Crystal  Symmetry  Case  Method  Remark  Result
α-cristobalite SiO₂(101) with 4.9 single Si-OH groups per nm²  -  reaction O-SiMe3* + BCl3 → O-BCl2* + SiMe3Cl (inhibitor's displacement; following O-H* + SiMe3(NMe2) → O-SiMe3* + HNMe2; the grafted Si is bonded to one O of the surface), 1.63 nm² slab cell  r2SCAN+rVV10  -  formed B-O bond length in the final state (FS) 1.32 Å
monoclinic IGZO  P2/m, monoclinic  Si_Ga-Va_In associate, Ga and Zn ordered in rows, charge -2, C1 symmetry, local vibrational mode: the 3rd highest of 4  PBEsol at r2SCAN's lattice  its lab check passed, but had no case like this  mode frequency (harmonic) 799 cm^-1
(0001) face of β-Si₃N₄ bearing 6.0 NH₂ and 6.0 NH per 100 Å²  -  reaction N-SiH2I* + N → N-SiHI* + NH (hydrogen abstraction by a radical; following N-H* + SiH2I2 → N-SiH2I* + HI; the grafted Si is bonded to one NH of the surface), periodic cell with a 1.50 nm² cross section  RPBE//r2SCAN+rVV10  not checked against measurements; no other adsorption site was searched  reactant adsorption energy (negative if bound) 0.03 eV
wurtzite Al0.67Sc0.33N with La on 8.33% of the cation sites  -  (0001) film at +3% biaxial strain, one quasi-random Al28Sc16La4N48 cell  PBEsol  not checked against measurements  unit-cell parameter a 3.433 Å; c-axis length 4.862 Å
pristine Ru(0001)  -  Si atom (in C5H16NSi2; bonded to N and 2 C, and to Ru of the surface) of reacted SiMe3(NHSiMe3) (split into C5H16NSi2 (on Ru) and CH3 (on Ru)), adsorbate coverage of 0.99 per nm²  RPBE ΔSCF on r2SCAN+rVV10 geometries  its lab check passed, but had no case like this; other products may be lower  Si 2p3/2 binding energy (referenced to the Fermi level, calibrated to one measured line) 100.13 eV
reactant complex of the gas-phase reaction Al(CH3CH(CH3)O)(CH3)2 + SiF(OH)(OSiH3)2 → Al(OSiF(OSiH3)2)(CH3)2 + CH3CH(CH3)OH  -  singlet; second reactant: a molecular model of a silanol beside a fluoride; surface modeled: silica  ωB97M-V//ωB97X-D3(BJ)  not checked against measurements  H − H(separated reactants) at 298 K -92.8 kJ/mol
bare Si(100) slab with p(2×2) dimer buckling  -  Zr atom (in Cl2Zr; bonded to 2 Cl, and to 3 Si of the surface) of reacted ZrCl4 (split into Cl2Zr (on Si) and 2 × Cl (on Si)), adsorbate coverage of 0.85 per nm²  r2SCAN ΔSCF on r2SCAN+rVV10 geometries  its lab check passed, but had no case like this; its calibration, in a metal, may not carry over; other products may be lower; less sure, as electrons probably drifted into a level that the hole pulls down; less sure for a transition metal in a compound  zirconium 3d5/2 ionisation energy referred to the adsorbate-free surface's vacuum level after calibration against a single measured line 185.70 eV
rhombohedral Al₅Mo  R3̄c, rhombohedral  random substitution of aluminum by molybdenum, concentration 8% on the aluminum sublattice, 6.2 per 100 sites overall, frozen ions, orientationally averaged  LDA + Kubo-Greenwood on PBEsol geometries  not checked against measurements; the true value may be far higher, owing to localization  residual electrical resistivity 300 uOhm cm; specific residual resistivity of the defects ρ0/c 48 μΩ cm per % of sites
vapor-phase conversion of MoBr₄ and AlH₃ into MoHBr₃ and AlH₂Br by exchange of ligands  -  -  PW6B95-D3(BJ)//ωB97X-D3(BJ)  not checked against measurements; the saddle lies below the separated products; part of the path wasn't followed, so the barrier may be higher  transition-state enthalpy at 298 K (relative to the separated reactants, triplet path) -68.6 kJ/mol
initially bare W(110), then modified (added Cl: 1.2 per nm²)  -  recoil ejection of Cl from the surface, kick along the outward normal to the Cl atom, which has 3 Cl-W bonds to the surface and is outermost, 0.85 nm² cell at 0 K  r2SCAN molecular dynamics  this method missed its lab check on differences between elements' cohesive energies; from the kinematics of one elastic head-on hit from behind, so not a sputtering threshold  lowest helium-ion bombardment energy capable of producing the threshold recoil 11.8 eV; lowest neon-ion bombardment energy capable of producing the threshold recoil 4.67 eV; lowest argon-ion bombardment energy capable of producing the threshold recoil 4.33 eV; lowest krypton-ion bombardment energy capable of producing the threshold recoil 5.16 eV; lowest xenon-ion bombardment energy capable of producing the threshold recoil 6.44 eV; electron energy Ee required to produce the threshold recoil in a head-on elastic collision 65.5 keV
insertion reaction WOCl₄ + SiH₂ → WO(SiH₂Cl)Cl₃ in the gas phase  -  -  CCSD(T)//ωB97X-D3(BJ)  the same calculation in ωB97M-V missed its lab check on transition metals' reaction enthalpies  reaction enthalpy ΔHr (298 K) -247.2 kJ/mol
reaction Al(acac)(CH3)* → Al(CH3)* + acac* on Rh(111)  -  acac: acetylacetonate  harmonic transition-state theory on optB88-vdW//rev-vdW-DF2  the same calculation in rev-vdW-DF2 missed its lab check on barriers  log10 kf(200 °C) in s⁻¹ -0.1; log10 kf(300 °C) in s⁻¹ 2.3; log10 kf(400 °C) in s⁻¹ 4.0; log₁₀(k_−1/s⁻¹), reverse step, per site with θ = 1 for each reacting adsorbate, T = 300 °C 10.6